{"formula": "rhombohedral BSiPN4", "sg": "R3, no. 146", "xc": "LDA", "theoretical direct band gap [eV]": 4.530}
{"formula": "chalcopyrite CuInSe2", "sg": "I-42d", "xc": "TASK", "theoretical direct band gap [eV]": 0.447, "lab value": "band gap = 1.0 eV"}